With DD-RSH-CAM, we obtain for C on O's site in B-Nb2O5 (C2/c) (on the 8f site with 2 Nb neighbours at a mean 1.94 Å) (remark: a charge may not be stable) a transition level below conduction band (+4/+1) of 0.92 eV.